PBEsol on r2SCAN geometries gives iridium interstitial in hydrogenated SiCN glass, 21 at.% hydrogen (charge state -1, EF at midgap, averaged over the lowest-energy site of each cell) (remark: not checked against measurements; the glass is a bond-switching model; the guest binds to a flaw of the glass in some cells; the glass settled further in some cells) an incorporation energy with respect to bulk Ir of 0.37 eV and a solution energy with a gas-phase Ir atom as reference of -8.01 eV.

LAK on r2SCAN geometries gives an O atom (of a hydroxyl; neighbours Zn at 1.99 Å (which has 4 O), In at 2.22 Å (4 O), Zn at 2.42 Å (5 O); H at 0.978 Å; 0.98 Å from the defect) at interstitial H (charge -1; as a hydroxyl; nearest metals Zn at 2.5 Å, In at 2.5 Å, Zn at 2.6 Å, In at 2.7 Å and Zn at 2.7 Å) in amorphous In-Zn oxide (In:Zn = 1:3) (remark: such values missed their lab check; a learned potential made the glass; it may ionize in a larger cell; metals trap two of the electrons, and in HSE06 such forms are almost never as stable as charge +1) a C_Q(¹⁷O) of -5.32 MHz and an electric field gradient asymmetry parameter of 0.61.

B3LYP-D4/C-PCM gives aqueous HF2⁻ + SiF3-N(SiH3)2 (nitride cluster model), fourth transition state of Si-N bond cleavage (2 further explicit waters, etchant at 1 mol/L, associative path; at this point: Si-N breaks) a Si-N bond distance (bond to the leaving group) of 3.221 Å and a magnitude of the imaginary frequency ν‡ of 54 1/cm.

rev-vdW-DF2 gives an ordered monolayer of the thiol C12H26S (R-SH → RS* + ½ H2, R = dodecyl) on bare CoSi2(111), ending in a Si-Co-Si trilayer (areal density 3.28 nm⁻², 2-molecule supercell) (remark: not checked against measurements) a SAM formation energy per molecule vs the unfunctionalized surface and gas-phase precursor (negative if exothermic) of -2.32 eV, a monolayer formation energy per unit area from the uncoated surface and the gas (negative if favourable) of -7.6 eV/nm² and a work function Φ of the uncoated substrate of 5.32 eV.